Simulation summary

Within rev-vdW-DF2, the BHCl₂ adsorbate on Ru(0001) is found to have a zero-point energy change on adsorption of -0.02 eV, a net Bader charge on the adsorbate of -0.43 e, a work function change on adsorption (one adsorbate per 1.02 nm²) of -0.28 eV and a highest harmonic wavenumber of the adsorbate of 1686 cm-1.